When a Ga atom (bonded to 4 O; 3.83 Å from the defect) at an O vacancy (charge +2; the missing O was bonded to 1 Ga and 2 Zn; nearest metals Zn at 2.2 Å, Ga at 2.3 Å, Zn at 2.5 Å, Zn at 3.1 Å and Ga at 3.7 Å) in amorphous InGaZnO4 of low density (5.53 g/cm³) is calculated with LAK on r²SCAN geometries (remark: such values missed their lab check; a learned potential made the glass), the quadrupole coupling C_Q of ⁷¹Ga is 11.0 MHz.
When the Σ19 (116)[1-10] symmetric tilt grain boundary in fcc Rh is calculated with r²SCAN (remark: this method missed its lab check; may depend on the cell's size; may include another fault beside the boundary), the grain boundary energy is 1.415 J/m² and the excess volume per area is 0.29 Å.